With r²SCAN, we obtain for the (010) surface of yttrium orthoaluminate perovskite an adsorption energy of intact H₂ (r²SCAN) of -0.26 eV.

With r²SCAN, we obtain for the (010) surface of LaYO₂(O₂) [Cm] an adsorption energy of intact H₂ (r²SCAN) of -0.12 eV.